Relaxed structures from a DFT study of Ti on Si's site near the interface of SiO2 on Si3N4

They can include metastable forms and reference structures, such as a clean host or a free molecule. Learned potentials proposed many of the starting structures, and made any amorphous part.

A periodic cell (H11N81O75Si96Ti), relaxed in r2SCAN:
264
Lattice="11.3 0 0 0 11.3 0 0.0291 0.0511 25.4063" pbc="T T T"
O 8.472 8.912 0.07
O 6.327 10.178 0.133
O 9.043 5.901 0.338
N 1.836 6.504 0.328
Si 6.925 8.669 0.267
Si 3.229 9.768 0.29
O 10.567 10.625 0.309
N 10.75 7.882 0.428
Si 9.626 2.247 0.656
O 5.016 5.968 0.737
N 4.224 8.421 0.8
O 11.085 2.936 0.875
N 1.696 9.296 0.865
Si 1.138 1.983 0.987
Si 6.133 4.838 1.046
N 3.788 11.184 1.068
Si 3.481 3.866 1.226
N 8.318 3.11 1.271
Si 5.521 10.948 1.268
Si 10.035 6.625 1.394
O 2.551 2.566 1.491
N 6.272 1.08 1.592
N 5.087 3.549 1.667
N 9.264 0.871 1.817
N 6.645 8.002 1.843
Si 1.559 6.144 1.939
Si 10.638 11.146 1.882
N 11.236 5.518 1.976
Si 7.782 1.618 2.067
N 0.693 0.903 2.212
N 2.747 4.967 2.296
N 7.123 5.308 2.399
Si 5.05 8.46 2.372
Si 1.322 9.206 2.564
Si 5.516 2.205 2.685
Si 8.052 3.919 2.774
N 10.997 9.781 2.844
N 5.219 10.102 2.794
Si 7.411 6.943 2.943
N 9.171 7.11 2.887
H 10.284 9.065 2.939
Si 3.763 11.056 2.863
N 1.5 7.556 3.063
N 7.073 2.587 3.391
Si 11.008 4.621 3.426
H 3.615 6.959 3.468
N 2.399 10.204 3.495
N 4.295 1.314 3.594
N 0.917 3.435 3.707
N 9.513 3.857 3.708
N 4.421 7.523 3.683
Si 0.729 1.71 3.816
Si 2.423 4.257 3.817
H 9.735 1.851 4.064
N 10.485 1.296 4.443
Si 9.677 6.717 4.525
N 11.183 5.996 4.624
N 6.844 7.381 4.579
N 2.444 5.681 4.706
Si 1.36 6.925 4.709
N 1.972 1.152 4.901
N 3.457 3.537 4.98
Si 3.537 1.876 5.093
N 8.458 5.548 5.106
Si 1.908 10.723 5.087
H 7.415 2.47 5.193
Si 5.258 7.22 5.151
Si 9.051 4.01 5.432
N 0.342 10.409 5.66
Si 10.297 0.312 5.769
N 9.286 7.773 5.842
N 8.078 2.704 5.943
Si 3.322 4.997 5.947
Si 7.805 6.838 5.918
N 4.882 5.675 6.015
N 1.866 7.7 6.203
N 3.087 10.143 6.226
H 10.896 4.959 6.342
N 8.934 10.68 6.264
H 5.568 10.68 6.399
N 10.205 4.272 6.626
N 5.081 8.28 6.554
N 4.19 1.536 6.672
Si 3.368 8.524 6.79
Si 9.31 9.081 6.886
Si 4.298 11.131 6.955
N 10.752 0.851 7.304
N 2.288 5.168 7.359
Si 5.807 5.271 7.426
N 7.022 6.55 7.396
Si 0.375 10.637 7.367
Si 7.485 2.485 7.536
N 6.079 3.542 7.639
Si 1.837 6.793 7.732
N 7.713 9.159 7.743
Si 7.999 10.895 7.744
N 6.813 0.866 7.911
Si 6.345 8.134 7.852
N 10.775 9.287 7.944
N 1.647 0.203 8.144
Si 4.69 2.549 8.08
Si 10.27 3.787 8.226
N 0.605 3.152 8.267
N 3.177 7.687 8.32
Si 0.546 1.489 8.407
N 8.941 2.711 8.496
Si 1.973 4.062 8.622
N 4.233 10.841 8.686
N 4.915 5.54 8.845
N 3.282 3.088 8.879
N 0.593 6.952 8.937
Si 5.679 0.368 9.231
N 8.893 11.168 9.188
Si 0.249 8.606 9.298
Si 4.308 7.013 9.439
Si 2.612 10.961 9.432
N 5.63 8.143 9.464
Si 9.416 1.468 9.591
N 10.233 4.851 9.572
H 5.288 4.98 9.604
N 5.115 1.858 9.705
N 1.706 9.544 9.87
N 11.101 1.272 9.972
H 9.368 4.854 10.092
N 1.718 4.828 10.158
Si 0.254 5.736 10.195
N 6.481 10.644 10.296
Si 3.583 2.293 10.415
N 2.43 0.988 10.669
Si 8.067 11.176 10.677
Si 5.876 9.136 10.843
N 10.907 8.687 10.89
N 8.447 1.579 10.986
N 3.871 6.492 11.035
H 8.799 7.048 11.031
Si 0.66 0.865 11.376
Si 2.933 5.018 11.35
Si 1.179 9.213 11.467
N 3.678 3.473 11.714
N 11.168 6.248 11.832
Si 9.974 7.539 11.763
O 7.049 8.736 11.932
N 4.472 9.176 11.91
N 8.713 10.753 12.237
Si 3.768 7.639 12.319
N 0.952 10.678 12.279
N 2.038 8.01 12.402
Si 9.088 1.17 12.498
N 10.79 1.601 12.606
O 2.233 5.408 12.78
Si 1.152 6.608 12.931
O 5.612 4.735 12.955
Si 7.443 9.935 13.005
N 6.094 11.062 13.035
Si 4.529 3.531 13.263
N 9.611 8.152 13.323
Si 4.612 10.249 13.312
H 10.183 8.967 13.526
O 3.265 11.136 13.526
O 5.412 2.237 13.598
O 8.05 1.634 13.686
N 4.652 7.053 13.764
Si 1.703 10.752 13.805
Si 5.999 5.956 13.944
O 7.454 6.736 13.931
Si 6.515 1.143 13.963
Si 0.119 1.894 14.146
O 1.2 3.086 14.203
O 0.833 6.874 14.512
Si 8.416 7.937 14.532
O 0.916 0.567 14.635
O 3.607 3.732 14.631
O 1.519 9.426 14.681
N 7.571 9.438 14.656
N 4.843 9.549 14.897
O 10.269 2.201 15.221
Si 4.51 7.923 15.254
Si 2.251 3.288 15.436
O 6.153 5.159 15.364
O 6.396 0.529 15.478
Si 1.522 8.017 15.456
Si 6.282 10.188 15.633
O 3.041 7.63 15.845
O 9.133 7.77 15.97
O 2.409 1.868 16.266
O 5.623 7.409 16.349
O 1.545 4.372 16.475
Si 6.32 5.98 16.746
Si 10.241 2.004 16.819
O 10.502 5.773 16.825
O 0.792 8.232 16.873
O 8.727 1.617 17.157
Si 9.31 6.783 17.236
O 6.136 9.955 17.241
O 0.062 0.94 17.276
O 7.83 6.101 17.329
Si 1.672 0.884 17.388
Si 0.227 4.672 17.421
O 1.96 10.559 17.498
O 10.626 3.354 17.59
O 5.487 5.176 17.838
Si 1.199 9.233 18.098
O 4.656 2.799 18.347
Si 7.95 1.798 18.553
Si 5.814 10.768 18.611
O 6.818 0.699 18.684
O 7.244 3.257 18.665
O 9.678 7.489 18.664
O 11.083 9.697 18.739
O 4.363 0.169 18.771
O 2.24 1.563 18.753
Si 5.759 3.908 18.787
O 0.594 5.145 18.914
Si 3.811 1.654 19.132
O 2.054 8.34 19.183
Si 9.97 8.835 19.545
O 9.039 1.455 19.69
O 8.546 9.564 19.748
O 6.01 9.812 19.911
O 5.601 4.529 20.267
O 3.81 6.547 20.282
Si 0.712 4.95 20.514
Si 2.47 7.457 20.497
O 3.936 2.15 20.669
O 1.821 3.787 20.705
Si 7.348 9.807 20.829
O 1.304 6.406 21.006
O 10.59 8.734 21.056
Si 8.904 0.967 21.229
Si 4.782 5.585 21.175
O 10.631 4.484 21.282
Si 3.079 3.209 21.536
O 7.606 11.295 21.47
O 10.17 11.337 21.61
O 2.838 8.5 21.688
O 8.824 2.403 21.988
O 5.818 6.465 22.025
O 7.279 8.657 21.965
O 3.855 4.562 22.091
Si 10.802 9.952 22.142
Si 9.99 3.463 22.424
O 1.075 10.278 22.39
O 2.574 2.326 22.767
O 11.154 2.416 22.843
Si 6.854 7.371 22.881
Si 2.174 9.232 22.956
O 8.147 6.451 23.245
O 10.106 9.444 23.507
Si 1.244 2.694 23.595
O 1.2 4.33 23.721
O 9.354 4.261 23.694
O 1.292 8.124 23.775
O 3.807 6.809 23.881
O 3.205 9.869 24.043
Ti 2.485 5.555 24.253
Si 8.371 5.336 24.418
N 6.229 7.812 24.412
H 9.497 1.787 24.705
O 1.365 1.659 24.841
O 6.943 4.772 24.993
O 3.411 4.288 25.068
Si 4.767 7.248 25.106
Si 10.001 9.3 25.108
Si 1.102 8.013 25.384

A periodic cell (H11N81O75Si96Ti, charge +1, net moment 1 μB), relaxed in r2SCAN:
264
Lattice="11.3 0 0 0 11.3 0 0.0291 0.0511 25.4063" pbc="T T T"
O 8.488 8.905 0.104
O 6.338 10.162 0.139
N 1.852 6.494 0.314
Si 6.938 8.656 0.27
Si 3.233 9.758 0.287
O 10.579 10.613 0.3
O 9.038 5.892 0.352
N 10.76 7.872 0.431
Si 9.643 2.226 0.635
O 5.019 5.968 0.75
N 4.235 8.414 0.806
O 11.087 2.931 0.881
N 1.702 9.286 0.864
Si 1.141 1.976 0.985
Si 6.126 4.828 1.037
N 3.791 11.171 1.074
N 8.32 3.078 1.232
Si 3.486 3.853 1.217
Si 5.52 10.928 1.264
Si 10.051 6.612 1.385
O 2.551 2.559 1.496
N 6.267 1.063 1.582
N 5.092 3.538 1.668
N 9.277 0.856 1.828
Si 1.582 6.141 1.923
N 6.661 7.994 1.859
Si 10.653 11.125 1.865
Si 7.78 1.591 2.036
N 11.254 5.518 1.971
N 0.687 0.902 2.219
N 2.761 4.959 2.291
N 7.132 5.284 2.393
Si 5.059 8.448 2.374
Si 1.334 9.198 2.56
Si 5.521 2.19 2.679
Si 8.057 3.886 2.72
N 11.005 9.773 2.846
N 5.225 10.088 2.8
Si 7.428 6.914 2.925
N 9.182 7.069 2.914
H 10.293 9.054 2.917
Si 3.77 11.044 2.865
N 1.521 7.549 3.054
N 7.091 2.566 3.369
Si 11.021 4.63 3.413
H 3.692 6.885 3.465
N 2.402 10.199 3.498
N 4.303 1.304 3.597
N 0.918 3.443 3.713
N 9.502 3.889 3.677
N 4.462 7.497 3.694
H 9.713 1.539 3.844
Si 0.728 1.716 3.816
Si 2.435 4.254 3.811
N 10.479 1.341 4.468
Si 9.723 6.74 4.547
N 11.213 5.996 4.633
N 6.896 7.234 4.603
N 2.474 5.68 4.699
Si 1.397 6.929 4.696
N 1.967 1.154 4.903
N 3.459 3.53 4.979
Si 3.54 1.869 5.091
Si 1.911 10.722 5.084
H 7.402 2.406 5.182
Si 5.279 7.168 5.167
N 8.574 5.517 5.277
Si 9.069 3.889 5.375
N 0.347 10.403 5.664
Si 10.303 0.308 5.765
N 8.057 2.657 5.934
Si 3.326 4.984 5.949
N 9.301 7.785 5.861
N 4.89 5.653 6.037
Si 7.845 6.836 5.993
N 1.885 7.707 6.188
N 3.097 10.148 6.223
H 10.95 4.88 6.258
N 8.935 10.687 6.265
H 5.571 10.672 6.421
N 5.109 8.267 6.537
N 10.233 4.229 6.578
N 4.193 1.537 6.671
Si 3.387 8.527 6.774
Si 9.325 9.102 6.906
Si 4.298 11.136 6.966
N 10.76 0.866 7.288
N 2.282 5.177 7.349
N 7.027 6.548 7.438
Si 0.386 10.649 7.367
Si 7.465 2.477 7.54
Si 5.806 5.264 7.457
N 6.074 3.539 7.645
Si 1.846 6.81 7.723
N 7.723 9.162 7.749
Si 7.998 10.904 7.751
N 6.807 0.868 7.916
Si 6.351 8.142 7.873
N 10.781 9.306 7.95
N 1.649 0.225 8.146
Si 4.674 2.549 8.082
N 0.572 3.186 8.234
Si 10.243 3.812 8.239
N 3.195 7.693 8.303
Si 0.539 1.505 8.398
N 8.93 2.73 8.485
Si 1.967 4.084 8.619
N 4.227 10.848 8.693
N 3.256 3.084 8.869
N 4.907 5.538 8.865
N 0.604 6.971 8.926
Si 5.67 0.375 9.242
N 8.898 11.188 9.187
Si 0.256 8.623 9.304
Si 4.305 7.022 9.449
Si 2.607 10.976 9.441
N 10.208 4.91 9.538
N 5.628 8.152 9.471
Si 9.41 1.489 9.596
H 5.271 4.983 9.632
N 5.1 1.868 9.703
N 1.706 9.556 9.869
N 11.103 1.319 9.964
H 9.346 4.919 10.067
N 1.698 4.831 10.153
Si 0.249 5.766 10.189
N 6.484 10.651 10.292
Si 3.57 2.305 10.422
N 2.42 1.002 10.671
Si 8.066 11.19 10.682
N 10.903 8.7 10.885
Si 5.872 9.149 10.856
N 8.442 1.597 10.984
N 3.85 6.506 11.035
H 8.79 7.069 11.021
Si 0.652 0.885 11.384
Si 2.918 5.029 11.354
Si 1.173 9.228 11.471
N 3.666 3.488 11.71
N 11.158 6.264 11.82
Si 9.962 7.557 11.762
O 7.05 8.751 11.934
N 4.465 9.188 11.91
N 8.709 10.773 12.239
Si 3.759 7.652 12.326
N 0.942 10.696 12.274
N 2.027 8.021 12.399
Si 9.08 1.19 12.504
N 10.783 1.622 12.601
O 2.212 5.417 12.775
Si 1.138 6.622 12.933
O 5.596 4.75 12.953
Si 7.44 9.95 13.013
N 6.088 11.075 13.031
Si 4.519 3.545 13.269
N 9.599 8.164 13.32
Si 4.606 10.261 13.318
H 10.187 8.964 13.54
O 3.256 11.144 13.519
O 5.399 2.246 13.589
O 8.037 1.654 13.681
N 4.639 7.065 13.764
Si 1.693 10.765 13.806
Si 5.988 5.968 13.947
O 7.441 6.75 13.928
Si 6.503 1.156 13.964
Si 0.109 1.911 14.151
O 1.188 3.103 14.207
O 0.816 6.889 14.509
Si 8.405 7.946 14.535
O 0.906 0.582 14.629
O 3.594 3.745 14.628
O 1.503 9.436 14.672
N 7.565 9.451 14.659
N 4.838 9.561 14.898
O 10.252 2.204 15.218
Si 4.499 7.935 15.258
Si 2.24 3.3 15.442
O 6.141 5.169 15.364
O 6.386 0.541 15.476
Si 1.508 8.03 15.457
Si 6.275 10.2 15.64
O 3.027 7.643 15.84
O 9.13 7.777 15.966
O 2.4 1.877 16.263
O 5.612 7.418 16.349
O 1.538 4.383 16.48
Si 6.311 5.988 16.749
Si 10.229 2.011 16.82
O 10.498 5.785 16.827
O 0.779 8.246 16.873
O 8.718 1.62 17.164
Si 9.304 6.792 17.236
O 6.13 9.966 17.245
O 0.055 0.95 17.272
O 7.822 6.112 17.325
Si 1.664 0.894 17.39
Si 0.217 4.68 17.424
O 1.953 10.569 17.497
O 10.613 3.363 17.585
O 5.482 5.185 17.843
Si 1.191 9.245 18.099
O 4.65 2.804 18.344
Si 7.942 1.804 18.56
Si 5.806 10.774 18.619
O 6.809 0.706 18.696
O 7.237 3.264 18.671
O 9.67 7.501 18.662
O 11.076 9.71 18.742
O 4.354 0.174 18.777
O 2.233 1.574 18.753
Si 5.751 3.912 18.788
O 0.583 5.147 18.92
Si 3.805 1.661 19.131
O 2.044 8.345 19.181
Si 9.964 8.843 19.543
O 9.03 1.462 19.699
O 8.542 9.571 19.757
O 6.003 9.814 19.917
O 5.582 4.527 20.272
O 3.807 6.557 20.289
Si 0.704 4.956 20.518
Si 2.463 7.464 20.494
O 3.931 2.16 20.669
O 1.808 3.789 20.719
Si 7.341 9.811 20.834
O 1.301 6.41 21.011
O 10.591 8.739 21.054
Si 8.893 0.969 21.234
Si 4.774 5.589 21.178
O 10.626 4.491 21.297
Si 3.074 3.213 21.537
O 7.597 11.296 21.481
O 10.16 11.341 21.622
O 2.832 8.51 21.684
O 8.818 2.404 22.001
O 5.819 6.457 22.034
O 7.275 8.658 21.972
O 3.837 4.575 22.103
Si 10.796 9.955 22.14
Si 9.988 3.461 22.427
O 1.066 10.287 22.406
O 2.578 2.325 22.772
O 11.152 2.414 22.847
Si 6.859 7.366 22.878
Si 2.17 9.238 22.952
O 8.155 6.447 23.249
O 10.095 9.431 23.503
Si 1.245 2.682 23.593
O 9.36 4.249 23.713
O 1.204 4.317 23.746
O 1.291 8.126 23.771
O 3.818 6.809 23.881
O 3.208 9.862 24.045
Ti 2.505 5.537 24.232
Si 8.374 5.33 24.416
N 6.245 7.796 24.423
H 9.53 1.734 24.696
O 1.362 1.646 24.844
O 6.944 4.768 24.995
O 3.433 4.277 25.063
Si 4.775 7.243 25.104
Si 10.008 9.286 25.099
Si 1.113 8.002 25.375

A periodic cell (H11N81O75Si96Ti, charge -1, net moment 1 μB), relaxed in r2SCAN:
264
Lattice="11.3 0 0 0 11.3 0 0.0291 0.0511 25.4063" pbc="T T T"
O 6.327 10.189 0.138
O 8.487 8.957 0.158
O 9.057 5.896 0.346
Si 6.939 8.688 0.294
Si 3.219 9.763 0.265
O 10.576 10.645 0.314
O 1.822 6.631 0.488
N 10.749 7.904 0.488
Si 9.627 2.26 0.668
O 5.036 6.013 0.798
N 4.229 8.435 0.813
O 11.07 2.962 0.922
N 1.69 9.307 0.875
Si 1.14 2.023 1.005
Si 6.114 4.846 1.049
Si 3.447 3.93 1.103
N 3.774 11.188 1.056
N 8.307 3.115 1.264
Si 5.504 10.961 1.257
Si 10.03 6.639 1.407
O 2.537 2.624 1.518
N 6.251 1.099 1.574
N 5.05 3.576 1.647
N 9.254 0.883 1.834
N 6.648 8.031 1.875
Si 10.637 11.166 1.881
N 11.248 5.543 1.985
Si 1.553 6.189 2.012
Si 7.761 1.626 2.056
N 0.688 0.928 2.226
N 2.748 5.014 2.277
N 7.119 5.315 2.405
Si 5.043 8.482 2.375
Si 1.311 9.232 2.561
Si 5.485 2.238 2.65
Si 8.041 3.924 2.764
N 5.208 10.126 2.798
Si 3.749 11.073 2.843
Si 7.402 6.947 2.95
N 9.163 7.103 2.908
H 10.278 9.09 2.93
N 10.988 9.811 2.859
N 1.483 7.591 3.105
N 7.05 2.6 3.379
Si 11.011 4.623 3.421
H 3.646 6.938 3.467
N 2.391 10.225 3.497
N 4.279 1.331 3.579
N 0.925 3.451 3.714
N 9.51 3.866 3.697
N 4.415 7.548 3.7
Si 0.728 1.728 3.819
Si 2.441 4.271 3.78
H 9.717 1.783 4.013
N 10.488 1.321 4.467
Si 9.672 6.707 4.536
N 11.181 5.994 4.639
N 6.844 7.373 4.598
N 2.44 5.688 4.702
Si 1.353 6.932 4.727
N 1.964 1.165 4.919
N 3.464 3.549 4.964
Si 3.535 1.886 5.076
N 8.461 5.537 5.135
Si 1.906 10.735 5.083
H 7.401 2.471 5.18
Si 5.256 7.23 5.156
Si 9.054 3.992 5.418
N 0.343 10.41 5.667
Si 10.299 0.313 5.77
N 8.067 2.695 5.934
Si 3.315 4.997 5.935
Si 7.802 6.827 5.931
N 9.283 7.765 5.859
N 4.871 5.684 6.026
N 1.863 7.701 6.222
N 3.079 10.145 6.231
H 10.919 4.909 6.312
N 8.934 10.679 6.268
H 5.564 10.687 6.393
N 10.223 4.231 6.607
N 5.078 8.287 6.567
N 4.186 1.543 6.667
Si 3.364 8.527 6.798
Si 9.306 9.078 6.889
Si 4.292 11.137 6.947
N 10.747 0.847 7.313
N 2.285 5.165 7.359
Si 5.799 5.273 7.429
N 7.016 6.55 7.412
Si 0.374 10.635 7.368
Si 7.479 2.484 7.527
N 6.075 3.543 7.641
Si 1.84 6.79 7.739
N 7.709 9.161 7.75
Si 7.997 10.894 7.742
N 6.811 0.865 7.911
Si 6.341 8.135 7.856
N 10.772 9.288 7.951
N 1.644 0.201 8.149
Si 4.686 2.549 8.073
Si 10.271 3.779 8.214
N 0.605 3.147 8.277
N 3.178 7.684 8.331
Si 0.544 1.485 8.409
N 8.936 2.71 8.493
Si 1.973 4.06 8.621
N 4.231 10.843 8.683
N 3.282 3.087 8.88
N 4.911 5.535 8.854
N 0.594 6.952 8.945
Si 5.677 0.368 9.228
N 8.887 11.168 9.191
Si 0.248 8.606 9.3
Si 4.308 7.01 9.446
Si 2.612 10.961 9.431
N 5.628 8.142 9.473
Si 9.412 1.468 9.588
N 10.233 4.849 9.56
H 5.287 4.974 9.611
N 5.113 1.858 9.704
N 1.706 9.543 9.873
N 11.097 1.268 9.975
H 9.355 4.879 10.057
N 1.716 4.827 10.159
Si 0.251 5.733 10.193
N 6.474 10.647 10.301
Si 3.583 2.292 10.413
N 2.43 0.987 10.671
Si 8.06 11.179 10.679
Si 5.872 9.137 10.847
N 10.906 8.687 10.893
N 8.445 1.581 10.988
N 3.872 6.488 11.043
H 8.796 7.051 11.031
Si 0.659 0.862 11.376
Si 2.93 5.016 11.351
Si 1.179 9.211 11.467
N 3.676 3.471 11.715
N 11.162 6.245 11.831
Si 9.972 7.539 11.764
O 7.045 8.738 11.937
N 4.469 9.173 11.918
N 8.707 10.754 12.239
Si 3.766 7.635 12.324
N 0.955 10.676 12.28
N 2.035 8.004 12.398
Si 9.085 1.169 12.499
N 10.787 1.594 12.607
O 2.226 5.403 12.78
Si 1.147 6.605 12.93
O 5.608 4.734 12.957
Si 7.439 9.935 13.011
N 6.09 11.061 13.04
Si 4.525 3.531 13.264
N 9.604 8.152 13.323
Si 4.611 10.244 13.321
H 10.184 8.96 13.532
O 3.269 11.138 13.529
O 5.409 2.236 13.601
O 8.043 1.634 13.685
N 4.647 7.049 13.771
Si 1.707 10.749 13.805
Si 5.996 5.955 13.948
O 7.449 6.738 13.93
Si 6.51 1.141 13.967
Si 0.114 1.881 14.149
O 1.193 3.075 14.205
O 0.828 6.875 14.509
Si 8.411 7.938 14.536
O 0.915 0.557 14.637
O 3.599 3.731 14.627
O 1.534 9.417 14.67
N 7.565 9.439 14.661
N 4.84 9.543 14.905
O 10.255 2.17 15.215
Si 4.506 7.916 15.265
Si 2.246 3.281 15.438
O 6.157 5.154 15.362
O 6.389 0.527 15.481
Si 1.518 8.015 15.459
Si 6.275 10.188 15.648
O 3.035 7.62 15.849
O 9.131 7.773 15.97
O 2.416 1.863 16.263
O 5.619 7.395 16.355
O 1.534 4.362 16.47
Si 10.233 1.989 16.818
O 10.508 5.781 16.812
Si 6.324 5.966 16.752
O 0.778 8.249 16.863
O 8.728 1.581 17.163
Si 9.316 6.785 17.238
O 0.074 0.951 17.281
O 7.836 6.098 17.321
O 6.124 9.957 17.252
Si 1.684 0.885 17.399
Si 0.214 4.665 17.416
O 1.962 10.562 17.494
O 10.589 3.36 17.556
O 5.504 5.145 17.835
Si 1.21 9.23 18.103
O 4.679 2.787 18.385
Si 7.969 1.775 18.572
Si 5.815 10.763 18.638
O 6.822 0.691 18.695
O 7.272 3.24 18.673
O 9.683 7.488 18.66
O 4.366 0.166 18.802
O 2.253 1.57 18.755
Si 5.788 3.896 18.812
O 11.1 9.683 18.764
O 0.575 5.111 18.908
O 2.096 8.328 19.137
Si 3.818 1.654 19.171
Si 9.976 8.823 19.565
O 9.071 1.42 19.689
O 8.549 9.554 19.74
O 6.023 9.803 19.928
O 3.853 6.543 20.24
O 5.657 4.543 20.278
Si 0.722 4.952 20.515
Si 2.516 7.461 20.474
O 3.926 2.151 20.703
O 1.827 3.788 20.705
Si 7.368 9.803 20.844
O 1.328 6.415 20.935
O 10.566 8.694 21.075
Si 8.95 0.944 21.241
Si 4.809 5.601 21.173
O 10.641 4.491 21.288
O 7.631 11.293 21.471
Si 3.08 3.232 21.567
O 2.899 8.52 21.627
O 10.197 11.291 21.618
O 8.86 2.39 21.976
O 5.841 6.488 22.019
O 7.302 8.663 21.984
O 3.867 4.588 22.06
Si 10.823 9.898 22.176
Si 10.019 3.458 22.438
O 1.088 10.188 22.417
O 2.571 2.383 22.81
O 11.175 2.401 22.838
Si 6.871 7.377 22.904
Si 2.168 9.076 22.976
O 8.163 6.447 23.249
O 10.067 9.436 23.531
Si 1.238 2.748 23.64
O 9.337 4.241 23.697
N 1.343 7.849 23.739
O 1.083 4.352 23.794
O 3.879 6.824 23.915
O 3.197 9.841 24.032
Ti 2.311 5.774 24.075
Si 8.375 5.333 24.424
N 6.279 7.815 24.446
H 9.524 1.788 24.72
O 1.339 1.679 24.867
O 3.358 4.35 24.996
O 6.942 4.79 25.004
Si 4.795 7.253 25.123
Si 10.007 9.308 25.134
Si 1.08 8.05 25.345
